1. 4H-SiC (10$\bar{1}$0) surface, 5.4 Å film, hydrogen-capped: GGA-PBE E$_{surf}$ with the bulk solid and H$_{2}$ molecules as reference states -0.080 J/m2
2. diamond cubic Si (110) surface, 7.7 Å film, hydrogen-capped: GGA-PBEsol E$_{surf}$ with the bulk solid and H$_{2}$ molecules as reference states 0.182 J/m2
3. hexagonal diamond Sn (0001) surface [P6$_{3}$/mmc], 3.9 Å film, hydrogen-capped: PET-OMAD-S (machine-learned potential) E$_{surf}$ with the bulk solid and H$_{2}$ molecules as reference states 0.389 J/m2
4. zinc blende SiGe (110) surface [F$\bar{4}$3m], 9.9 Å film, hydrogen-capped: DFT-LDA (remark: doubtful: it includes the strain energy of another functional's geometry) E$_{surf}$ with the bulk solid and H$_{2}$ molecules as reference states 0.074 J/m2
5. lonsdaleite Ge (11$\bar{2}$0) surface, 8.1 Å film, hydrogen-capped: PET-OMAD-S (machine-learned potential) E$_{surf}$ with the bulk solid and H$_{2}$ molecules as reference states 0.327 J/m2
6. SnGe (0001) surface [R$\bar{3}$m], 7.2 Å film, hydrogen-capped: MACE-MPA-0 (machine-learned potential) E$_{surf}$ with the bulk solid and H$_{2}$ molecules as reference states 0.311 J/m2
7. SiSn (001) surface [Pmma], 18.3 Å film, hydrogen-capped: PBE+D3(BJ)+SOC (remark: doubtful: it includes the strain energy of another functional's geometry) E$_{surf}$ with the bulk solid and H$_{2}$ molecules as reference states 1.036 J/m2